Simulation summary

compound	symmetry	case	functional	CBM depth below vacuum [eV]
Hg2ZnO3	Cmc21, #36	(100) surface, film thickness 15.8 Å	EV93	4.23
SrCa5S6	C2/m, #12	(010) surface, film thickness 12.1 Å	vdW-DF3-opt1	2.72
CdSiN2	I-42d	(110) surface, 6.7 Å film	r²SCAN	3.95
InAl3P2Sb2	R3m, #160	(11-20) surface, film thickness 10.5 Å	GGA-PBEsol	4.43
ScSe2	P-1	sheet, 3 layers	HSE06+D3	4.39
Sc2InAl2N5	Imm2	(010) surface, 8.8 Å film	r²SCAN+D3(BJ)-ATM	2.32
Ca3N2	P-3m1, #164	(10-11) surface, film thickness 8.9 Å	r²SCAN+D3(BJ)	1.40
Ca2CdSb2	Pnma, #62	(010) surface, film thickness 4.6 Å	GGA-PBEsol	3.46
Cs2IrOCl5	Cmcm, #63	(001) surface, film thickness 8.6 Å	GGA-PBEsol	5.24
YS2	C2/m, #12	(010) surface, film thickness 6.4 Å	r²SCAN	2.93
K3VO4	I-42m	(100) surface, 13.9 Å film	r²SCAN	1.50
AgHg2InS4	Cm	(010) surface, 4.1 Å film	MS-PBEl	3.73
AgCuIn2Te4	I-42m, #121	(100) surface, film thickness 6.3 Å	GGA-PBEsol	4.49
Ba2Cu2HfS5	C2/m, #12	(010) surface, film thickness 7.8 Å	HSE	2.47
LaYS3	P21/m, #11	(100) surface, film thickness 15.6 Å	r²SCAN	4.30
In2B2PAs3	Cm, #8	(010) surface, film thickness 9.3 Å	r²SCAN+D3(BJ)-ATM	3.95
RbLiZnO2	C2/m	(110) surface, 12.7 Å film	BEEF-vdW	2.10
GaAl2N3	I-4m2, #119	(100) surface, film thickness 7.8 Å	TM	3.44
InBN2	I-42d	(110) surface, 6.3 Å film	GGA-PBEsol	4.34
HgZnO2	R-3m	(11-20) surface, 4.8 Å film	GGA-PBEsol	4.26
CdZn4S2Se3	R3m	(11-20) surface, 6.0 Å film	mBEEF	3.77
GaAlS3	Cmc21, #36	2D slab, 2 monolayers	r²SCAN	3.69
SrAuP	Immm	(100) surface, 4.3 Å film	HSE	2.84
CsAuTeSe2	C2/c, #15	(001) surface, film thickness 10.9 Å	r²SCAN	3.36